Calculated properties

r²SCAN on r²SCAN+rVV10 geometries predicts that the clean (111) facet of bixbyite-structured In2O3 has an electronic dielectric constant (in the middle of a thin slab, along its normal) of 4.5.